Calculated properties

We ran BEEF-vdW on the (100) surface of ScSbTe in Pnma (film thickness 15.0 Å) and found that its DOS within ~0.2 eV of EF is 0.345 states/eV per atom.
When FePt4Zn in P4/mmm is calculated with DFT (PBEsol), the DOS within ~0.2 eV of EF is 0.580 states/eV per atom, the degree of spin polarisation around EF is -14.57 % and the maximum local spin moment is 2.969 μB.
When a (110) film of HfTiNbSn (about 12 Å thick, with In for the outermost Sn) is calculated with rev-vdW-DF2, the DOS within ~0.2 eV of EF is 1.054 states/eV per atom.
When the (11-20) surface of Bi6AuPd in R-3 (film thickness 10.5 Å) is calculated with HISS, the DOS within ~0.2 eV of EF is 0.318 states/eV per atom.